DFT results

Sr<sub>10</sub>Si<sub>10</sub>O (C2/m, #12), Ba-for-Sr substitution (Ba<sub>Sr</sub>) (14-fold site), 1 in 20 | hybrid DFT (HSE06) | substitutional energy: 0.74 eV